Calculated properties

| compound | system | method | Zr-N Wiberg bond order (bond to the leaving group) | intrinsic atomic orbital charge on the central Zr [e] | intrinsic atomic orbital charge on the leaving N [e] |
|---|---|---|---|---|---|
| the second transition state in the aqueous cleavage of the Zr-N bond of Zr(OH)3-NHZr(OH)3 (a cluster model of the oxidised surface of a nitride of Zr) by HF | 3 further explicit waters, etchant at 1 mol/L, a path on which the metal first binds the new group; at this point: Zr-N breaks | ωB97M-V/SMD//B3LYP-D4 | 0.06 | 1.82 | -0.97 |